According to r2SCAN+D3(BJ), a 2D sheet of Mo₂Se₃Te in P2/m (2-layer stack) has an ionization energy of 4.75 eV.
According to PBEsol+DMFT, the (1 1 0) facet of MoFe₂Pt₃ in P4/mmm (7.6 Å thick layer) has a largest lasting moment of a d shell in the paramagnet of 2.866 μB and a largest instantaneous moment of a d shell of 2.992 μB.
According to hybrid DFT (HSE06), BaIrO₃ in C2/c (remark: doubtful: it includes the strain energy of another functional's geometry) has a formation energy of -1.56 eV/atom.
According to OFR2, Zr₃Ta₃NiGe₂ in P6̄2m (remark: doubtful: it includes the strain energy of another functional's geometry) has a formation energy of -0.33 eV/atom.
At the DFT (r2SCAN) level, a Ta dopant on a vanadium site (Ta_V) in ZrNbV₄ in F4̄3m (1 in every 16 substituted) shows a lattice constant a of 7.265 Å, a mean distance from the doped site to its 6 nearest neighbours of 2.665 Å and a change in volume per atom of 1.469 %.
According to DFT (r2SCAN), the (0 0 1) facet of BeP₂ in C2/c (3.7 Å thick layer) has a surface energy of 1.50 J/m2.
At the optPBE-vdW level, a neutral Ca-on-La antisite (site 1 of 2) in CaLa5S8 in I-4 (28-atom cell, from the pure elements) (remark: doubtful: it includes the strain energy of another functional's geometry) shows a formation energy of -0.16 eV.
At the DFT-PBEsol level, Mn₃CrAl₄B₄ in Cm shows a theoretical band gap of 0.00 eV.
According to r2SCAN+rVV10, a neutral vacancy on the Si sublattice (V_Si) in CaIrCoSi₂ in I4̄m2 (25-atom supercell) has a density of states within about 0.4 eV of the Fermi level of 0.489 states/eV per atom.
At the r2SCAN+SOC level, a neutral native Si interstitial (Siᵢ) in Pt₇ZnSi₂ in I4/mmm (30-atom supercell, elemental reference states) (remark: doubtful: it includes the strain energy of another functional's geometry) shows a formation energy of 0.76 eV.
At the DFT (r2SCAN) level, a Sn dopant on an Al site (Sn_Al) (site 3 of 3) in Ca₂MgAu₃Al₄ in C222 (1 in every 12 substituted) shows a lattice constant a of 6.073 Å, a lattice constant b of 6.079 Å, a lattice constant c of 11.28 Å, a mean distance from the doped site to its 5 nearest neighbours of 2.817 Å and a change in volume per atom of 1.395 %.
At the hybrid DFT (HSE06) level, Mn2Rh2CoIrSi2 in P-4m2 shows a density of states within about 0.4 eV of the Fermi level of 0.159 states/eV per atom, a spin polarisation near the Fermi level of 82.48 % and a largest spin moment on one atom of 3.976 μB.